{"compound": "an O vacancy near the interface of Al2O3 on Ga-terminated GaAs(001)", "system": "0.1 Å into the amorphous Al2O3 from interface 2, the lower cation-terminated (001) face of GaAs against Al2O3, at a site bonded to 1 Al + 2 Ga", "method": "r2SCAN meta-GGA", "remark": "one site in one model; shallow levels aren't counted; a lower structure may be missing", "stable charge with the Fermi level at the VBM of GaAs [e]": 2, "stable charge with the Fermi level at the CBM of GaAs [e]": 0.00}